DFT results

compound & space group & system & theory & EA [eV] \\
\hline
ordered In₀.₆Ga₀.₄As₀.₈Sb₀.₂(010) surface & Cm & d_slab = 6.4 Å & DFT-r2SCAN & 4.5 \\